First-principles data

Experiment gives ZnTiO3 (R-3) a band gap of 3.1 eV. LiNbO3-type zinc metatitanate [R3c] was studied in optB86b-vdW, where its computed widest gap near the Fermi level equals 2.888 eV and its computed gap between filled and empty levels equals 2.888 eV.

Within PBEsol+DMFT, Se substituting for In in wolframite-type InVO4 [P2/c] (1 in 8) is found to have a largest lasting moment of a d shell in the paramagnet of 0.973 μB and a largest instantaneous moment of a d shell of 1.606 μB.

Within PET-OMat-S (machine-learned potential), the (110) surface of tetragonal CuAg5 [P4/mmm] (8.1 Å thick layer) is found to have a surface energy of 0.8 J/m².

Within DFT-PBEsol, the point defect Ga_Ge in cubic Ba3GeO5 [P-43m] (1 out of 4) is found to have a net spin moment of the cell of 1 μB and a largest spin moment on one atom of 0.236 μB.

A free-standing 2D crystal of gamma-H4NI (1 monolayer) was studied in BEEF-vdW, where its computed band gap equals 3.9 eV.

The point defect V_O[0] (next to 1 Cd, 2 Sn and 1 Zn) in monoclinic ZnSn3Cd2O6 [Cm] (24-atom supercell) was studied in r2SCAN+D3(BJ), where its computed widest gap near the Fermi level equals 1.091 eV and its computed gap between filled and empty levels equals 1.091 eV.

Within DFT (LDA), the point defect C_i[0] in orthorhombic SnYMg14 [Amm2] (32-atom supercell, referenced to the pure elements) (remark: doubtful: it includes the strain energy of another functional's geometry) is found to have a formation energy of 1.1 eV.

Within SevenNet-0+D3(BJ) (machine-learned potential), C2N2H5Cl [Cmc21] (remark: doubtful: it relaxed to a cell whose proportions differ from the given one's by over 8%) is found to have a volume of 12 Å³ per atom.

The point defect V_Ca[0] in tetragonal CaGeN [P4/nmm] (24-atom supercell, referenced to the pure elements) was studied in DFT-PBEsol, where its formation energy equals 3.9 eV.

Within DFT-PBEsol, the (001) surface of tetragonal CrZrB [P4/nmm] (20.1 Å thick layer) is found to have a work function of 3.6 eV.

The (100) surface of CoCrAs2 [Pmn21] (10.4 Å film) was studied in DFT-PBEsol, where its density of states within about 0.2 eV of the Fermi level equals 0.690 states/eV per atom, its spin polarisation near the Fermi level equals 4.32 % and its largest spin moment on one atom equals 2.781 μB.

tetragonal PtFe8 [I4/mmm] was studied in PET-OMat-S (machine-learned potential), where its bulk modulus equals 155 GPa.

The (11-20) surface of rhombohedral Al2ZnBa [R-3m] (4.3 Å thick layer) was studied in PET-MAD-S 1.6 (machine-learned potential), where its surface energy equals 0.7 J/m².

Within DFT-HSE06, the point defect Au_Mn in cubic manganese aluminum (MnAl) [Pm-3m] (1 out of 16) is found to have a density of states within about 0.4 eV of the Fermi level of 0.293 states/eV per atom, a spin polarisation near the Fermi level of -49.33 %, a net spin moment of the cell of 55.08 μB and a largest spin moment on one atom of 4.052 μB.

The point defect V_Ag[0] (site 3 of 3) in monoclinic SnZn6Ag6 [C2/m] (26-atom supercell) was studied in DFT-r2SCAN, where its density of states within about 0.4 eV of the Fermi level equals 0.264 states/eV per atom.

Within DFT-PBEsol, the point defect V_Rh[0] in orthorhombic RhIr [Pmmn] (32-atom supercell) is found to have a density of states within about 0.4 eV of the Fermi level of 1.081 states/eV per atom.

The point defect Si_W in huanzalaite (magnesium tungstate) (1 out of 4) was studied in PBEsol+SOC, where its net spin moment of the cell equals 1.999 μB, its largest spin moment on one atom equals 0.521 μB and its largest orbital moment on one atom, in size equals 0.003 μB.

Within OFR2, monoclinic Zn7Ir5Sr [C2] is found to have a density of states within about 0.4 eV of the Fermi level of 0.567 states/eV per atom.

Within vdW-DF-cx, InGaSe2 [P3m1] is found to have a formation energy of -0.5 eV per atom.

Within SevenNet-l3i5 (machine-learned potential), the point defect Hf_Lu in LuAG garnet (1 out of 12) is found to have a substitution energy of 1.2 eV.

Within r2SCAN+D4+SOC, Hg substituting for Zn (4-fold site) in KZn4P3 [R-3m] (1 in 16) (remark: doubtful: it includes the strain energy of another functional's geometry) is found to have a substitution energy of 0.9 eV.

Within DFT-PBEsol, Hf4InSn [P4/mcc] is found to have a formation energy of -0.2 eV per atom.

The point defect V_Ag[0] (site 2 of 2) in tetragonal Ag3Au12Cr [P4/mmm] (32-atom supercell, referenced to the pure elements) was studied in DFT-r2SCAN, where its formation energy equals 0.6 eV.

Within DFT-r2SCAN, Sb substituting for Se (next to 4 La and 1 Se) in LaSe2 [C2/m] (1 in 16) (remark: doubtful: the cells may differ in a second way, such as a distortion that only some of them made, so their differences needn't come from the stated change) is found to have a substitution energy of 2.1 eV.